Simulation summary

crystal & symmetry & system & functional & remark & result \\
\hline
cubic Li$_{3}$NbS$_{4}$ & P$\bar{4}$3m & +0.75% equibiaxial strain in (001) & optB88-vdW & doubtful & electron band mass 1.90 mₑ \\
orthorhombic TaWO$_{4}$ & Cmmm & - & LDA & - & ΔH$_{f}$ -2.8 eV/atom \\
monoclinic HfZr$_{2}$O$_{6}$ & C2 & - & AM05 & - & electron band mass 0.64 mₑ \\
Ge4SSe2Te & Pm & - & HSE06@PBE & - & computed minimum direct band gap 0.893 eV \\